- InSb in P4/mmm: GGA-PBEsol D(E) averaged from about 0.2 eV below to about 0.2 eV above E_F 0.534 states/eV per atom, average v_F 10.86 10⁵ m/s
- SrFeCO2 in P4/mmm, No. 123, +1.5% uniaxial strain along [001], other dimensions held: CHGNet 0.3.0 (machine-learned potential) strain-induced change in total energy 1.839 meV/atom, tension-positive uniaxial stress 3.059 GPa